{"compound": "Mg2TeO5", "space_group": "C2/c", "method": "r2SCAN", "m_e*[010] [m0]": 0.43, "effective electron mass at 2° to the ab-plane normal [m0]": 0.47, "conduction-band effective mass at 2° from the a axis [m0]": 0.56}
{"compound": "La5NiFe4O15", "space_group": "C2/m", "method": "r²SCAN+U", "net magnetic moment μ [μB/atom]": 0.24}